First-principles data

Q: What does DFT-PBEsol give for the Zr-Rh-Pd-In compound Zr3Rh2PdIn3 (space group P-62m)?
A: The density of states within about 0.4 eV of the Fermi level is 0.524 states/eV per atom and the highest zone-centre vibration of the computed cell is 214.4 cm⁻¹.

Q: What does optB88-vdW give for Hf substituting for Al (site 2 of 2) in D022 VAl3 (space group I4/mmm) (1 in 27)?
A: The density of states within about 0.4 eV of the Fermi level is 0.365 states/eV per atom.

Task: estimate the DFT-r2SCAN result for Y2NO (space group R-3m).
Answer: density of states within about 0.4 eV of the Fermi level 0.243 states/eV per atom

Q: What does r²SCAN+D3(BJ)-ATM give for Zr3HfSTe7 (space group P3m1)?
A: The density of states within about 0.4 eV of the Fermi level is 0.220 states/eV per atom.

Task: estimate the HISS result for Sn substituting for Ga in Y-Ir-Ga compound Y5Ir2Ga (space group Fmmm) (1-in-4 replacement).
Answer: density of states within about 0.4 eV of the Fermi level 0.732 states/eV per atom

Q: What does DFT-PBEsol give for a neutral Ir vacancy (7-fold site) in La3Ir7Cu2 (space group C2/m) (36-atom cell)?
A: The density of states within about 0.4 eV of the Fermi level is 0.668 states/eV per atom.

Task: estimate the DFT-HSE06 result for the lanthanum zinc gallium germanide La2Zn3GaGe4 (space group P-4m2).
Answer: density of states within about 0.4 eV of the Fermi level 0.271 states/eV per atom

Q: What does r²SCAN+D3(BJ)+SOC give for Hf substituting for Au in A15 AuTi3 (1-in-8 replacement)?
A: The density of states within about 0.4 eV of the Fermi level is 1.104 states/eV per atom.

Q: What does DFT-PBEsol give for Hf substituting for Y in Mg-Y-Ag compound MgYAg6 (space group C2/m) (1-in-4 replacement)?
A: The density of states within about 0.4 eV of the Fermi level is 0.367 states/eV per atom.

Task: estimate the optB88-vdW result for a neutral Sr-site vacancy (12-fold site) in Sr-Rh-Ga compound Sr6RhGa2 (space group P31m) (simulation box of 27 atoms).
Answer: density of states within about 0.4 eV of the Fermi level 0.765 states/eV per atom

Q: What does rev-vdW-DF2 give for the Pd-Al compound Pd2Al (space group Pnma)?
A: The density of states within about 0.4 eV of the Fermi level is 0.367 states/eV per atom.

Task: estimate the SG4 result for the Ta-W-Mo compound Ta4W5Mo (space group P4/mmm).
Answer: density of states within about 0.4 eV of the Fermi level 0.594 states/eV per atom

Q: What does r²SCAN-L give for the tantalum selenide Ta2Se (space group P4/nmm)?
A: The density of states within about 0.4 eV of the Fermi level is 0.575 states/eV per atom.

Q: What does optB88-vdW give for Ru substituting for Pt in platinum telluride PtTe (space group R-3m) (1-in-14 replacement)?
A: The density of states within about 0.4 eV of the Fermi level is 0.513 states/eV per atom.

Task: estimate the DFT-PBEsol result for Pt substituting for Ge in yttrium germanide Y5Ge3 (space group P63/mcm) (1-in-12 replacement).
Answer: density of states within about 0.4 eV of the Fermi level 0.715 states/eV per atom

Task: estimate the DFT-HSE06 result for Si substituting for Ge in vanadium gallium germanide V4GaGe (space group P4/mmm) (1-in-4 replacement).
Answer: density of states within about 0.4 eV of the Fermi level 0.431 states/eV per atom